When Y4Rh4PbSi3 (I4mm) is calculated with r²SCAN+SOC, the formation energy is -0.9 eV per atom.
When Ga3BP3Sb (Amm2) is calculated with r²SCAN+D3(BJ), the formation energy is -0.3 eV per atom.